Computed values

HSE06 run on 2H-tungsten disulfide, substitutional La on the W site (La_{W}) (remark: further charges may be stable) finished: ZPL (e⁻ capture at q = 0) = 1.19 eV, reorganization energy for electron capture by the q = 0 defect = 0.02 eV, Eem (radiative e⁻ capture, initial charge 0) = 1.17 eV, FWHM at room temperature of the luminescence from electron capture by a centre of charge 0 = 0.08 eV
r2SCAN with HSE06 band edges run on scheelite lutetium orthovanadate, vacancy on the Lu sublattice (v_{Lu}) (remark: further charges may be stable) finished: ZPL (e⁻ capture at q = +1) = 2.33 eV